DFT results

According to r2SCAN+rVV10, polar orthorhombic (Pca21) Hf0.5Zr0.5O2 with C on 6.25% of the cation sites (stress-free, one quasi-random Hf15Zr15C2O64 cell, single domain, axis 1 the long one and 3 along the polarization as counted from fluorite) (remark: not checked against measurements) has an elastic constant C44 of 78 GPa, an elastic constant C55 of 78 GPa and an elastic constant C66 of 109 GPa.